Calculated properties

gaseous AsH2(vinyl) was studied in PBE0-D3(BJ), where its total dipole moment equals 0.78 D, its E_HOMO equals -7.49 eV, its theoretical E_LUMO − E_HOMO equals 7.13 eV, its ZPE equals 151.6 kJ mol⁻¹, its S°(298 K) equals 294 J/(mol K) and its ω of the strongest IR band (harmonic) equals 2178 cm-1.
Within ωB97X-D3(BJ), gaseous Co(NH2)2 (name: diamidocobalt) is found to have a zero-point energy of 1.351 eV, a minimum harmonic frequency ω_min of 137 cm-1 and a highest harmonic vibrational frequency of 3663 cm-1.
Within optB88-vdW//rev-vdW-DF2, the reaction RuCl(CO)* → Ru(CO)* + Cl* on Ru(0001) (remark: the same calculation in rev-vdW-DF2 missed its lab check) is found to have an activation barrier relative to the adsorbed reactant of 0.38 eV.
Within ωB97M-V//ωB97X-D3(BJ), the gas-phase dissociative electron attachment e⁻ + Mo(iPrCp)2H2 → Mo(iPrCp)H2⁻ + iPrCp (remark: not checked against measurements; the double hybrid and the other functionals disagree; a ground state's spin is unsure) is found to have a reaction threshold energy from thermochemistry at 0 K of 3.85 eV.
an interstitially incorporated O2 molecule in underdense amorphous InGaZnO4 (density 4.75 g cm⁻³) (cavity-adjacent position occupied in the 0 charge state by spin-triplet O2, both O atoms uncoordinated by metal) was studied in HSE06 hybrid DFT (remark: a learned potential made the glass; not checked against measurements, and a related check on crystals missed; one site in one model; includes a lasting rearrangement of the glass), where its effective electron correlation energy (U) equals 0.89 eV.
gas-phase fragmentation of the RuClBr2⁻ anion to RuBr2⁻ and atomic chlorine was studied in ωB97M-V//ωB97X-D3(BJ) (remark: not checked against measurements), where its dissociation energy at 0 K equals 3.40 eV.
Within vdW-DF2, octafluorocyclobutane adsorbed on bare W(110) (adsorbed as the whole molecule, 0.88 per square nanometre) (remark: the same calculation in r2SCAN+rVV10 missed its lab check) is found to have a ΔE_ads (negative means binding) of -0.32 eV.
Within r2SCAN+rVV10, the reaction Si-CH3 + HF → Si-F + CH4 of one molecule with one Si-CH3 bond in organosilicate glass (SiCOH) with one methyl group to each Si (modelled as Si22C22O33H66) (at one 1.85 Å bond picked for a low transition state, with the attacked Si bonded to 2 O and 2 C, and the leaving C to 3 H and 1 Si at angles of 111°, 111° and 113° to the bond, before the molecule comes) (remark: the glass is a bond-switching model) is found to have a Bader charge on Si at the site of attack of 3.04 e and an AIM charge on the departing carbon atom of -0.73 e.
An ordered monolayer of the silanetriol C12H12O3Si (O-H* + R-Si(OH)3 → O-Si(OH)2R* + H2O, R = biphenyl-4-yl) on hydroxylated α-quartz SiO2(0001) (9.7 geminal silanols/nm²) (3.25 × 10¹⁴ molecules/cm², 2 per cell) was studied in rev-vdW-DF2 (remark: this kind of calculation missed its lab check; such changes were mostly too negative; the silanes aren't cross-linked), where its ΔWF upon coating (vacuum-level offset, band bending not included) equals -1.04 eV.
Within DFT (PBEsol), a Cu self-adatom on Cu(100) with 25 at.% W in the outermost layer (remark: the added element's arrangement is assumed) is found to have a shortest distance to an Cu atom at the most stable adsorption site of 2.40 Å, an adsorption height at the most stable site, measured from the clean surface's topmost atom of 1.51 Å, a QTAIM (Bader) charge at the minimum-energy site of -0.09 e and an adatom local spin magnetic moment, magnitude, by Hirshfeld analysis at the energetically most favorable site of 0.00 μ_B.
the gas-phase ion-pair formation e⁻ + Mo(EtCp) → Mo⁺ + EtCp⁻ + e⁻ was studied in ωB97M-V//ωB97X-D3(BJ) (remark: not checked against measurements), where its reaction threshold energy from thermochemistry at 0 K equals 7.50 eV.
An H atom (of a hydroxyl; nearest O at 1.035 and 1.50 Å; its O has Ga at 1.96 Å (which has 3 O), Zn at 1.99 Å (4 O), In at 2.30 Å (5 O)) at an O vacancy holding two H (charge +2; as one H on metal and a hydroxyl; the missing O was bonded to 2 In and 2 Ga; nearest metals Ga at 1.8 Å, Ga at 2.2 Å, In at 2.4 Å, In at 2.5 Å and Zn at 3.5 Å) in a-InGaZnO (In:Ga:Zn = 4:2:3) was studied in HSE06 on r2SCAN geometries (remark: such values missed their lab check, which had only other elements; a learned potential made the glass), where its C_Q (e²qQ/h) of ²H equals 0.124 MHz and its η (EFG) equals 0.03.